Compound; Symmetry; Method; Remark; Magnetic moment [μB/atom]
SnSbTe3; P2_1/m, monoclinic; r²SCAN+rVV10; -; 0.00
Mn3B; P42/n; r2SCAN; the magnetic order is undecided; 0.30
TiRh3Al2; Cmmm; r²SCAN-L; -; 0.00
Al26O38(O2); C2/m, monoclinic; r2SCAN; -; 0.00
PdPt5; P-3m1, trigonal; r2SCAN; the magnetic order is undecided; 0.31
Cu2Cd3Ge2S8; P-4, tetragonal; r2SCAN; -; 0.00
Co3NiSi4; P21; r2SCAN; -; 0.00
Ga2GeO5; P6/m, hexagonal; r2SCAN; -; 0.00
Na2Li4VSbS8; P-4m2, tetragonal; r²SCAN+rVV10; -; 0.00
CsCdScSeS2; Cmc2_1, orthorhombic; HSE06; -; 0.00
Sr2Ca3V3O13; P-1, triclinic; r²SCAN+rVV10; -; 0.00
Ni2GaAlSi; P3m1; r2SCAN; -; 0.00
Be5CN2; P6_3mc, hexagonal; r2SCAN; -; 0.00
Ti5V2B6C3; Cmmm, orthorhombic; r2SCAN; -; 0.00
Na9CaZr24N36; P-1, triclinic; r2SCAN; -; 0.00
CsB4C2N3; C2/c, monoclinic; r2SCAN; -; 0.00
K2PbSnBr2Cl4; P1, triclinic; r²SCAN+rVV10; -; 0.00
In3GaO6; R3, rhombohedral; r2SCAN; -; 0.00
Ba3V6O17(O2); P1; r2SCAN; -; 0.00
Pt5Cd3; P4/mmm; BEEF-vdW; -; 0.00
Be6BN4; R3m, rhombohedral; r2SCAN; -; 0.00
Rh3Pd2Be3; P4/mmm; LDA; the magnetic order is undecided; 0.11
Cs12HfSiTe2F16; P4/mmm; r²SCAN+rVV10; -; 0.00
MoOs2Ir2; R-3m, rhombohedral; LDA; -; 0.00